First-principles data

crystal  case  functional  remark  mean energy of the 2nd-lowest spin-majority Nb d-like level in the CB above the VB edge [eV]  bottom of the second-lowest majority-spin Nb d level in the conduction band above the valence band edge [eV]  upper edge of the second-lowest majority-spin Nb d resonance in the conduction band relative to the VBM [eV]  occupation of the second-lowest Nb-d state within the conduction band (majority-spin channel) [%]  fraction on the niobium atom of the second-lowest majority-spin Nb d level in the conduction band [%]
α-Ga2O3 (R-3c) with Nb on 1.56% of the Ga sites (6.5×10²⁰ cm⁻³)  periodic array of neutral dopants, at the undoped r2SCAN lattice, no spin-orbit coupling  LAK on r²SCAN geometries  not checked against measurements; dopant states pin the Fermi level, so the carrier count is an estimate  4.98  4.96  4.98  0.0  79